DFT results

GeBi2Te4, sheet
functional: GGA-PBEsol
ionization energy: 5.25 eV

Bi2S3, sheet, -2% biaxial strain in its plane
functional: WC
ionization energy: 6.58 eV

zirconium disulfide, sheet
functional: HSE
ionization energy: 7.05 eV

Sb2S3, sheet, +1% biaxial strain in its plane
functional: HSE
ionization energy: 6.20 eV